{"formula": "SrCa2Ni9", "sg": "R-3m", "xc": "SOGGA11", "remark": "doubtful: it includes the strain energy of another functional's geometry", "energy of mixing from CaNi3 and SrNi3 in the R-3m structure [meV/atom]": -3.811}